Calculated properties

With LAK on r2SCAN geometries, we obtain for an O atom (bonded to 3 In and 1 Ga at 1.91 to 2.33 Å) in amorphous In-Ga oxide (In:Ga = 3:1) (defect-free, quenched sample 2) (remark: such values missed their lab check; a learned potential made the glass; the sign means little, as η is near 1) a ¹⁷O quadrupolar coupling constant C_Q of 1.68 MHz.
With r²SCAN, we obtain for an In atom (bonded to 5 O; to 6 O without the defect; 2.40 Å from the defect) at an O vacancy (charge 0; the missing O was bonded to 2 In and 2 Zn; nearest metals Zn at 1.5 Å, In at 1.9 Å, In at 2.4 Å, Zn at 2.6 Å and Zn at 3.0 Å) in amorphous In-Zn oxide (In:Zn = 1:3) (remark: such values missed their lab check, which had only other elements; a learned potential made the glass; it may ionize in a larger cell; includes a lasting rearrangement of the glass) a C_Q(¹¹⁵In) of -142 MHz and an electric field gradient asymmetry parameter of 0.73.
Calculations on a Cl atom (bonded to Al; accepting an H bond from O; one of 2 alike) of intact adsorbed AlMeCl2 on a-SiO2 functionalized with OH at 4.1 groups/nm² (adsorbed at an areal density of 0.69/nm²) with HSE06 ΔSCF on r2SCAN+rVV10 geometries (remark: not checked against measurements; one small patch, and a learned potential made the glass; the surface is metastable, as it has a lower form) yield a core-level Cl 2p3/2 binding-energy shift (relative to Cl bonded to Al in gaseous AlMeCl2) of -1.07 eV.
Calculations on La in place of Hf paired with a vacancy of O at the 180° domain wall on (100) in polar orthorhombic (Pca21) HfO2 (with the tetragonal pattern reversed and the polar layers in register, charge +1, defect at (0, 0, 0) and (0.25, -0.25, 0.25) of the non-polar parent's cell, 3-fold O site, one defect per 51 Å² of wall, wall moving with oxygen crossing the cation plane) with PBEsol on r2SCAN+rVV10 geometries (remark: not checked against measurements) yield a barrier to domain-wall motion in the defect-free reference, same wall area of 0.103 eV.
With optB88-vdW//rev-vdW-DF2, we obtain for an adlayer of atomic C on Si-terminated tetragonal MoSi2(112) (1.24 nm² cell) (remark: not checked against measurements; the surface itself rearranges; may be far too high, as forms that rebuild the surface were set aside) an average formation energy per adsorbate at a coverage of 7.3 nm⁻², relative to gas-phase CH4 and H2 of 2.26 eV and an average formation energy per adsorbate at a coverage of 8.9 nm⁻², relative to gas-phase CH4 and H2 of 2.33 eV.
Calculations on LaCp3 adsorbed on hydroxylated α-Al2O3(0001), with 15.3 bridging OH per nm² (intact molecule, surface coverage 0.73 nm^-2) with r2SCAN+rVV10 yield a shortest bond length between an La atom of the adsorbate and an O atom of the surface of 3.05 Å, a largest change in d(La–C) from the free to the adsorbed molecule of 0.137 Å and a largest Δr(C–C) upon adsorption of 0.010 Å.
Calculations on H2 adsorbed on amorphous WO3 with 4.1 OH per nm² (a model of tungsten's native oxide) (1.46 nm² cell) with HSE06-D3(BJ)//r2SCAN+rVV10 (remark: not checked against measurements; one patch of a glass that a learned potential made) yield an adsorption energy for molecular (undissociated) adsorption, negative if favorable of -0.12 eV.
Calculations on an O atom (of a hydroxyl; neighbours Zn at 1.99 Å (which has 4 O), Zn at 2.07 Å (4 O), Zn at 2.08 Å (5 O); H at 0.988 Å; 0.99 Å from the defect) at interstitial H (charge -1; as a hydroxyl; nearest metals Zn at 2.3 Å, Zn at 2.6 Å, Zn at 2.6 Å, In at 2.7 Å and Zn at 2.9 Å) in amorphous InGaZnO4 (cooled at 3 K/ps) with LAK ΔSCF on r2SCAN geometries (remark: a learned potential made the glass; metals trap two of the electrons, and in HSE06 such forms are almost never as stable as charge +1; includes a lasting rearrangement of the glass; without the cell's charged background, about 0.2 eV higher per unit of positive charge) yield an oxygen 1s core-level binding energy minus its mean value in the film without defects of 1.84 eV.
Calculations on the reaction Mo(NtBu)2(NMe2)2 → Mo(NtBu)2(NMe2)* + NMe2* (Mo(NtBu)2(NMe2)2 = bis(tert-butylimido)bis(dimethylamido)molybdenum) on clean TiN(100) (10 Pa gas pressure, 1.78 nm² cell) with transition-state theory on optB88-vdW//r2SCAN+rVV10 (remark: r2SCAN+rVV10 missed its lab check on sticking probabilities; the product can fall back, so it assumes a further step that takes 1 s) yield a log10 of the net turnover frequency in s⁻¹ at 150 °C, neglecting competing reactions of -1.6, a log10 of the net turnover frequency in s⁻¹ at 250 °C, neglecting competing reactions of 0.5, a log10 of the net turnover frequency in s⁻¹ at 350 °C, neglecting competing reactions of 0.8 and a log10 of the net turnover frequency in s⁻¹ at 450 °C, neglecting competing reactions of 1.0.
With LDA on r2SCAN+rVV10 geometries, we obtain for a 180° domain wall on the (100) plane of Pca2_1 ZrO2 (tetragonal pattern retained, polar layers in registry, +2% biaxial strain perpendicular to the polar axis) (remark: not checked against measurements) a domain wall formation energy (DWE) of 192.2 mJ/m² and a coherent domain-wall motion barrier per step, with O kept in its cation tetrahedron of 99.6 mJ/m².
With PBE0-D3(BJ)/SMD//B3LYP-D4, we obtain for the aqueous reaction SiF2(SiH3)2 + HOCl → HCl + SiF2(SiH3)(OSiH3) (undissociated molecules at 1 mol/L in pure water, no explicit solvent) (remark: checked against only a few measurements) a Gibbs free energy change for the reaction at 25 °C of -440.1 kJ/mol.
Calculations on the surface reaction MoF6(ads) + H(ads) → MoF5(ads) + HF(ads) on Mo(110) with RPBE//rev-vdW-DF2 (remark: this method puts whole depositions too far uphill; an adsorbed state has a lower form, perhaps behind a barrier) yield a ΔE_r (each adsorbed species calculated separately) of -0.16 eV.
With rev-vdW-DF2, we obtain for NHNH adsorbed on F-precovered Ru(0001) with 9.8 F atoms per nm² (supercell area of 1.02 nm²) (remark: this method missed its lab check on clean surfaces) an E_ads (negative if bound) of -2.41 eV and a ΔΔE_ads vs. clean surface (positive = weaker binding) of 0.20 eV.
With r2SCAN on HSE06 geometries, we obtain for the Al-vacancy pair (AlSi–VN) in sinoite (Si2N2O) (charge -1, spin 1/2, about C1 symmetry, nucleus: Si with 1 O at 1.63 Å and 3 N at 1.70 to 1.73 Å, 2.95 Å from the atom with the most spin) (remark: the isotropic part lacks core polarization) an A_iso(²⁹Si) of -31.9 MHz and an axial component b of the ²⁹Si hyperfine tensor (A∥ = a + 2b) of -2.20 MHz.
With r2SCAN + spin-orbit coupling + Boltzmann transport with a constant mean free path, we obtain for orthorhombic Cu7Cd4As (space group Pnnm) (r²SCAN geometry, c < a < b setting) (remark: the same calculation in r2SCAN missed its lab check; a component's sign depends on the scattering that is assumed) a weak-field ordinary Hall coefficient at 295 K with the magnetic field along the a axis of 0.116 ×10⁻¹⁰ m³/C, an ordinary Hall effect (OHE) coefficient in a weak b-axis magnetic field at 295 K (negative for electrons) of -0.283 ×10⁻¹⁰ m³/C, an ordinary Hall resistivity per unit field ρ_H/B at 295 K for weak B along c (negative for electron-like conduction) of 1.61 ×10⁻¹⁰ m³/C and an orientation-averaged normal Hall coefficient at 295 K (low field, negative for n-type conduction) of 0.481 ×10⁻¹⁰ m³/C.
With B2GP-PLYP-D3(BJ)//ωB97X-D3(BJ), we obtain for the gas-phase dissociative ionization e⁻ + Ru(PhEt) → Ru⁺ + PhEt + 2 e⁻ (PhEt: ethylbenzene) (remark: not checked against measurements; an atom's spin-orbit lowering may be too small) a thermochemical threshold at 0 K of 9.30 eV.
With PBEsol + transition-state theory with r2SCAN vibrations, we obtain for atomic Ru adsorbed on the Al/Ru-terminated (112) facet of Ru2Al3 (structure type Os2Al3) (bulk-truncated surface, most stable termination) (remark: the same calculation in r2SCAN missed its lab check on pure metals' adatoms; a lower path may exist; this ideal face wouldn't be stable in equilibrium; uses lower magnetic states in which it wasn't relaxed) a base-10 logarithm of the defect diffusion coefficient (cm²/s) across [-110] at 300 °C of -18.6, a common logarithm of the surface mass-transport product δD (cm³/s) across [-110] in stoichiometric material at 100 °C of -51.8, a common logarithm of the surface mass-transport product δD (cm³/s) across [-110] in stoichiometric material at 300 °C of -37.0 and a common logarithm of the surface mass-transport product δD (cm³/s) across [-110] in stoichiometric material at 400 °C of -33.0.
With HSE06, we obtain for the P interstitial (P_i) in zinc-blende SiC (remark: a lower state may be missing; the guest may have taken a host atom's site; this method missed its lab check) a maximum stable charge state, q_max of 5 e.
Calculations on an unsupported (100) film with a thickness of 1.07 nm, made of cubic Cu (space group Fm-3m) (6 atomic planes, ordered array of 7.8 H adatoms per nm² on the upper surface, at 300 K, current flow in the [001] direction) with r²SCAN (remark: not checked against measurements) yield a ballistic electrical conductance per unit transverse length of 9.68 G₀/nm, a ballistic electrical conductance divided by cross-section area of 0.699 ×10¹⁵ S/m², a ballistic conductance per unit area relative to bulk of 0.632, a σ/σ_bulk in the constant relaxation time approximation with τ = τ_bulk of 0.452 and a G_bal/G_bal,clean along the same crystal direction of 0.688.
Calculations on the reaction Ru(tmm)(CO)3 → C7H5O3Ru* + H* (by C-H scission; Ru(tmm)(CO)3 = tricarbonyl(trimethylenemethane)ruthenium) at a full inhibitor layer of 3-hexyne (bound by hexyne → C6H9* + ½ H2; 3.4 per nm²), less one molecule per cell, on bare (110) face of tungsten (surface cell area 1.48 nm²) with r2SCAN+rVV10 yield an interatomic distance between the reacting carbon and hydrogen atoms at the transition state of 1.47 Å, an interatomic distance between the reacting hydrogen and tungsten atoms at the transition state of 2.73 Å and an interatomic distance between the reacting carbon and tungsten atoms at the transition state of 2.19 Å.
With ωB97M-V without VV10//ωB97X-D3(BJ), we obtain for gaseous YH(vinyl)2 (name: hydridodivinylyttrium) a dipole moment μ of 1.73 D.
With rev-vdW-DF2//r2SCAN+rVV10, we obtain for the reaction EtOH → C2H5O* + H* (by C-H scission, with further changes of bonds; EtOH = ethanol) on bare C54-TiSi2(001) (1.57 nm² cell) (remark: not checked against measurements; other bonds change too; the slab has a lower form) an energy change of reaction from isolated reactants to adsorbed products of -0.10 eV.
Calculations on the reaction Cl* + H* → HCl(g) (recombinative desorption) at the two atoms of one dimer (Ge-Cl and Ge-H) on otherwise H-covered Si(001)-2×1, with its top two layers of Ge (2.36 nm² supercell) with rev-vdW-DF2//r2SCAN+rVV10 (remark: not checked against measurements) yield a ΔE_rxn (separated products) of 1.73 eV, a surface reaction energy excluding product desorption of 1.47 eV and an energy required to desorb the gaseous product of 0.26 eV.
Calculations on the gas-phase reaction SiMe2(OMe)2 + H2O → SiMe2(OH)(OMe) + MeOH with transition-state theory on ωB97M(2)//PBE0-D3(BJ) (remark: not checked against measurements; the barrier from the reactants' complex may be much higher) yield a decadic logarithm of the rate per molecule (s⁻¹) at T = 200 °C with 100 Pa of the co-reactant of -10.5, a decadic logarithm of the rate per molecule (s⁻¹) at T = 300 °C with 100 Pa of the co-reactant of -8.3 and a decadic logarithm of the rate per molecule (s⁻¹) at T = 400 °C with 100 Pa of the co-reactant of -6.8.
Calculations on H_i in a-In-Ga-Zn-O (In:Ga:Zn = 3:2:1) (structure 3, 174 atoms per cell, E_F = E_C, μ = ½E(H2)) with DD-PBE0 (remark: a learned potential made the glass; not checked against measurements) yield a min. E_f over sites (charge state +1) of -0.89 eV and a ΔE_f(q = -1) at the lowest-energy site, with q = -1 limited to the hydride of 0.65 eV.
With r2SCAN ΔSCF on r2SCAN+rVV10 geometries, we obtain for a C atom (bonded to 3 H and Si; C-Si 1.87 Å; one of 3 alike) of intact adsorbed SiMe4 on adsorbate-free Rh (111) facet (adsorbed at an areal density of 1.01/nm²) (remark: not checked against measurements) an initial-state part of the C 1s shift (relative to C bonded to 3 H and Si in gaseous SiMe4, after adding the adsorbate-free surface's work function) of 0.89 eV.
With r2SCAN+rVV10 on rescaled rev-vdW-DF2 geometries, we obtain for Ru in place of one Ni atom in the top plane of the ferromagnetic Ni(100) surface (remark: the same calculation in rev-vdW-DF2 missed its lab check on pure metals) a formation energy of substitutional Ru on the Ni site, referenced to solid Ru and ferromagnetic solid Ni of 0.46 eV and a segregation energy ΔE_seg referenced to a like site 5.2 Å beneath the surface (negative values favour this site) of 0.03 eV.
With LAK, we obtain for cubic Li2AgSn (space group F-43m) (cell and coordinates from the r²SCAN meta-GGA) an areal ballistic conductance for transport normal to the (001) plane of 0.611 ×10¹⁵ S/m², an areal ballistic conductance for transport normal to the (110) plane of 0.610 ×10¹⁵ S/m² and an areal ballistic conductance for transport normal to the (111) plane of 0.626 ×10¹⁵ S/m².
With HSE06-D3(BJ)//r2SCAN+rVV10, we obtain for the etch step SF4(g) → F (on 1 Mg) + SF3 (on 2 Mg and 1 O) (SF4 breaking its S-F bond) on clean MgO(100) surface (cell area 1.41 nm²) (remark: not checked against measurements; the path starts from an adduct) an adsorption energy of the pre-reaction complex (negative if exothermic) of -1.34 eV.
With PW6B95-D3(BJ)//ωB97X-D3(BJ), we obtain for the homogeneous gas-phase silylation step RhCl(CO)2 + SiH2Cl2 → Rh(SiHCl2)(CO)2 + HCl (remark: not checked against measurements; a lower saddle may exist) a ΔH_TS (298 K, singlet, step 2 of 2, vs. separated reactants) of 1.9 kJ/mol.
With r²SCAN, we obtain for polar o-phase (Pca21) Hf0.75Zr0.25O2 containing uncompensated O vacancies at a site concentration of 3.12% (cell and ions relaxed to zero stress, single Hf24Zr8O62 SQS cell, single-domain state, 1 along the long axis, 3 along P measured from the fluorite phase) (remark: not checked against measurements) a piezoelectric strain coefficient d33 of -2.9 pm/V, a piezoelectric strain coefficient d31 of -3.0 pm/V, a piezoelectric strain coefficient d32 of -1.8 pm/V, a piezoelectric strain coefficient d15 of -2.9 pm/V, a piezoelectric strain coefficient d24 of 6.9 pm/V and a d33,f (clamped film, along c) of -4.38 pm/V.
With PBE0-D3(BJ)//ωB97X-D3(BJ), we obtain for cleavage of the Pt(CO)2–NH3 bond in gas-phase Pt(CO)2(NH3) (remark: not checked against measurements) a BDE(0 K) of 0.51 eV.